Calculated properties

1. NbCrGe (space group P-62m): DFT (r2SCAN) Nb 4d partial density of states at the Fermi level per eV per Nb atom 0.86, Cr 3d partial density of states at the Fermi level per eV per Cr atom 1.18, Ge 4s partial density of states at the Fermi level per eV per Ge atom 0.023, Ge 4p partial density of states at the Fermi level per eV per Ge atom 0.14
2. YTi2CoIr (space group I4mm): DFT (r2SCAN) imaginary dielectric function ε2 (interband only) at 3 eV 16, imaginary dielectric function ε2 (interband only) at 5 eV 12
3. ZrPtAl5 (space group P4/mmm): DFT (r2SCAN) elastic stiffness constant C11 239 GPa, elastic stiffness constant C12 44.5 GPa, elastic stiffness constant C13 80.0 GPa, elastic stiffness constant C33 219 GPa, elastic stiffness constant C44 62.3 GPa, elastic stiffness constant C66 58.0 GPa
4. KMgInP2 (space group C2/m): r²SCAN+rVV10 effective mass of holes in the b direction 0.60 m_e, hole band mass in a direction inclined at 12° to [100] 1.1 m_e, hole effective mass at 12 degrees from the direction perpendicular to the ab plane 5.7 m_e